orthorhombic lithium antimonate (LiSbO3) in Fddd by DFT-PBE -> theoretical density 4.75 g/cc, ΔE vs. competing phases 66 meV atom⁻¹, E_coh per atom 4.32 eV/atom
hexagonal Gd5Ge3C in P6_3/mcm by DFT (r2SCAN) -> theoretical density 8.06 g/cc, ΔE vs. competing phases 36 meV atom⁻¹, E_coh per atom 5.14 eV/atom, density of states at the Fermi level 0.63 per eV per atom